Simulation summary

Within PET-OMAD-S (machine-learned potential), MoPd2 in Immm is found to have a formation energy from the elements of -0.14 eV atom⁻¹.

AuSn2 in R-3m was studied in HISS (remark: doubtful), where its min. optical phonon freq. at Γ (imag. as negative) equals 102.2 cm^-1.

niobium diboride in R-3m was studied in r²SCAN-L, where its atomic volume equals 10.6 Å3/atom.

Within r2SCAN, MgScPdNi in F-43m is found to have an atomic volume of 15.8 Å3/atom.

Co2Sn3Ge in Pn-3m was studied in SevenNet-0 (machine-learned potential), where its formation energy from the elements equals -0.07 eV atom⁻¹.

Within TM, lithium tetraiodoaluminate in I-4 (ε_biax = -1% in the (100) plane) (remark: doubtful: the cell may not be fully relaxed) is found to have a calculated lowest direct bandgap of 3.836 eV.

silver aluminum sulfide in R-3m (uniaxially strained by -3.6% along [1-100]) was studied in r2SCAN (remark: without LO-TO splitting), where its highest-frequency Γ mode without LO–TO splitting equals 472 cm^-1.

Within r²SCAN+SOC, NbWB in Cmcm is found to have a calculated band gap of 0.00 eV.

cesium tetrabromopalladate(II) in I4/mmm was studied in MACE-MPA-0 (machine-learned potential), where its formation energy from the elements equals -1.38 eV atom⁻¹.

chalcopyrite ZnGeAs2 in I-42d was studied in HSE06, where its calculated band gap equals 1.05 eV. Experiment gives ZnGeAs2 (I-42d) a band gap of 1.15 eV.

Within r2SCAN, Ta8Pd in I4/mmm is found to have an atomic volume of 17.6 Å3/atom.

Within optPBE-vdW, YTeH in P63/mmc is found to have a bulk elastic modulus of 68 GPa.